GGA-PBEsol predicts that Fe3NiN4 in P-43m (remark: doubtful: two programs disagree under PBEsol) has a real part of the complex refractive index at 589 nm of 2.376 and an imaginary part of the refractive index at 193 nm of 1.286.
GGA-PBEsol predicts that MgIn2HfN4 in P2/m (remark: doubtful: two programs disagree under PBEsol) has a real part of the complex refractive index at 589 nm of 3.371 and an imaginary part of the refractive index at 193 nm of 1.808.
GGA-PBEsol predicts that Au6Al in R-3 (remark: doubtful) has a real part of the complex refractive index at 589 nm of 1.036.
GGA-PBEsol predicts that Zr4NiIn in P4/mcc (P = 6 GPa) (remark: doubtful) has a real part of the complex refractive index at 589 nm of 2.458.